Simulation summary

According to HSE06, a sheet of FeGaO2Br2 (remark: doubtful) has an ionization potential of 7.63 eV. According to HSE06, a sheet of antimony trisulfide (in-plane strain: +1%, biaxial) has a calculated E_g of 1.10 eV. According to LAK, TiTaC2 (P4/mmm) has a near-Fermi-level density of states (DOS, window half-width ≈ 0.2 eV) of 0.279 states/eV per atom and a ⟨v_F⟩ of 7.544 10⁵ m/s. According to GFN1-xTB (tight binding), ordered Si0.625Ge0.375 (P-43m) (biaxial ε_∥ = +2.4%, (111) plane) has a volume per atom of 23.6 Å^3/atom. According to HSE06, rutile titanium dioxide (P42/mnm) (uniaxial strain ∥ [100]: +2%) has a calculated smallest direct gap of 3.430 eV. In experiments on unstrained TiO2 (rutile, P42/mnm), the smallest direct gap is 3.2 eV. According to MACE-MPA-0 (machine-learned potential), PtP2 (C2/c) has a bulk modulus B of 159 GPa. According to PBE, Fe2CoPd (R3m) has a volume per atom of 12.8 Å^3/atom. According to PBE, BeHfSi (P63/mmc) (remark: doubtful: it includes the strain energy of another functional's geometry) has a formation energy from the elements of -0.64 eV per atom. According to PBE, CrB-type HfAl has a near-Fermi-level density of states (DOS, window half-width ≈ 0.2 eV) of 0.565 states/eV per atom and a ⟨v_F⟩ of 4.818 10⁵ m/s. According to PET-OMAD-S (machine-learned potential), 3R-tantalum disulfide (remark: doubtful: it includes the strain energy of another functional's geometry) has an energy relative to the 2H phase of 4.17 meV/atom. According to PBE, LaBiAl2O6 (R32) (remark: doubtful) has a harmonic mean of the directional hole effective masses of 1.380 m_0. According to r2SCAN+D3(BJ), CdAlS2Cl (P2/m) (at 3 GPa) has a harmonic mean of the directional hole effective masses of 0.876 m_0.